Calculated properties

| Formula | Space group | System | Functional | Result |
|---|---|---|---|---|
| MnFeGe | P-3m1 | (11-20) surface | DFT (r2SCAN) | E_vac − EF 4.50 eV |
| hexagonal Sr-Mg-Ag compound SrMg3Ag2 | P6/mmm, hexagonal | - | r2SCAN+rVV10 | volume per atom 23.8 Å³ per atom |